{"compound": "Ga5Ge (gallium germanide)", "space_group": "Cmmm", "system": "(010) surface, film 17.9 angstroms in thickness", "method": "SG4", "remark": "doubtful: it includes the strain energy of another functional's geometry", "surface energy σ [J/m2]": 0.79}
{"compound": "intermetallic TiNb2Mo(110)", "space_group": "Fm-3m", "system": "film 11.3 angstroms in thickness", "method": "optB88-vdW", "remark": "doubtful: it includes the strain energy of another functional's geometry", "surface energy σ [J/m2]": 2.26}
{"compound": "BeCdSn2As4", "space_group": "I-4", "system": "(100) surface, 11.6 Å film", "method": "HSE06 hybrid DFT", "surface energy σ [J/m2]": 0.74}
{"compound": "La6GeTe3S2(010)", "space_group": "C2/m", "system": "film 12.9 angstroms in thickness", "method": "r2SCAN+D3(BJ)-ATM+SOC", "remark": "doubtful: it includes the strain energy of another functional's geometry", "surface energy σ [J/m2]": 0.95}
{"compound": "Hf2Ti2BiSb", "space_group": "I4mm", "system": "(100) surface, 7.9 Å film", "method": "DFT (PBEsol)", "surface energy σ [J/m2]": 1.66}
{"compound": "B4PAsSb2(11-20)", "space_group": "R3m", "system": "film 7.0 angstroms in thickness", "method": "r2SCAN+SOC", "remark": "doubtful: it includes the strain energy of another functional's geometry", "surface energy σ [J/m2]": 1.21}
{"compound": "intermetallic PtCu2Al(100)", "space_group": "I-4m2", "system": "film 3.7 angstroms in thickness", "method": "EAM (force field)", "surface energy σ [J/m2]": 1.88}
{"compound": "zinc-blende ZnTe(110)", "system": "film 17.1 angstroms in thickness", "method": "PET-OMat-S (machine-learned potential)", "surface energy σ [J/m2]": 0.23, "experimental value": "surface energy = 0.56 J/m² ((110) face, fracture energy, fracture experiments)"}
{"compound": "Hf2GaN (hafnium gallium nitride)", "space_group": "R-3m", "system": "(11-20) surface, film 9.5 angstroms in thickness", "method": "optB86b-vdW", "remark": "doubtful: it includes the strain energy of another functional's geometry", "surface energy σ [J/m2]": 2.19}
{"compound": "ordered LaAs0.5Sb0.5(11-20)", "space_group": "P63/mmc", "system": "film 4.4 angstroms in thickness", "method": "DFT (PBEsol)", "surface energy σ [J/m2]": 0.83}
{"compound": "intermetallic Au5Cu(010)", "space_group": "Amm2", "system": "film 4.3 angstroms in thickness", "method": "PET-OMat-S (machine-learned potential)", "surface energy σ [J/m2]": 0.92}
{"compound": "MgPb6S7 (magnesium lead sulfide)", "space_group": "C2/m", "system": "(100) surface, film 12.9 angstroms in thickness", "method": "LAK", "remark": "doubtful: it includes the strain energy of another functional's geometry", "surface energy σ [J/m2]": 0.24}
{"compound": "Au4Al", "space_group": "Cmmm", "system": "(010) surface, 19.5 Å film", "method": "MS-B86bl", "remark": "doubtful: it includes the strain energy of another functional's geometry", "surface energy σ [J/m2]": 0.97}
{"compound": "CsHgBrI2(010)", "space_group": "P21/m", "system": "film 6.7 angstroms in thickness", "method": "PET-OMAD-S (machine-learned potential)", "surface energy σ [J/m2]": 0.04}
{"compound": "CdZn3Se2Te2(010)", "space_group": "Cm", "system": "film 6.3 angstroms in thickness", "method": "MACE-MPA-0 (machine-learned potential)", "surface energy σ [J/m2]": 0.21}
{"compound": "Mg2PbS3 (magnesium lead sulfide)", "space_group": "P-3m1", "system": "(11-20) surface, film 9.5 angstroms in thickness", "method": "r2SCAN meta-GGA", "surface energy σ [J/m2]": 0.72}
{"compound": "intermetallic CoCuSnBi(11-20)", "space_group": "P3m1", "system": "film 8.1 angstroms in thickness", "method": "SevenNet-l3i5 (machine-learned potential)", "remark": "doubtful: this method may have relaxed the cell to another structure than the given one", "surface energy σ [J/m2]": 0.75}
{"compound": "intermetallic NbRu5Al4(101)", "space_group": "P4/mmm", "system": "film 8.9 angstroms in thickness", "method": "SG4", "remark": "doubtful: it includes the strain energy of another functional's geometry", "surface energy σ [J/m2]": 2.94}
{"compound": "ordered CdS0.75Te0.25(010)", "space_group": "Cm", "system": "film 8.5 angstroms in thickness", "method": "r2SCAN meta-GGA", "surface energy σ [J/m2]": 0.31}
{"compound": "Na2HgSnSe4 (sodium mercury tin selenide)", "space_group": "I-4", "system": "(100) surface, film 10.1 angstroms in thickness", "method": "TM", "remark": "doubtful: it includes the strain energy of another functional's geometry", "surface energy σ [J/m2]": 0.23}
{"compound": "intermetallic SrCa8Bi6(0001)", "space_group": "R-3", "system": "film 14.5 angstroms in thickness", "method": "HSE06 hybrid DFT", "remark": "doubtful: it includes the strain energy of another functional's geometry", "surface energy σ [J/m2]": 0.43}
{"compound": "intermetallic Pt3Ni2Au(110)", "space_group": "P4/mmm", "system": "film 5.8 angstroms in thickness", "method": "EAM (force field)", "surface energy σ [J/m2]": 2.05}
{"compound": "Ga2AlP2Sb(010)", "space_group": "Cm", "system": "film 4.0 angstroms in thickness", "method": "DFT (PBEsol)", "surface energy σ [J/m2]": 0.61}
{"compound": "intermetallic HfNbAu(100)", "space_group": "P4/nmm", "system": "film 8.5 angstroms in thickness", "method": "SevenNet-0 (machine-learned potential)", "surface energy σ [J/m2]": 1.79}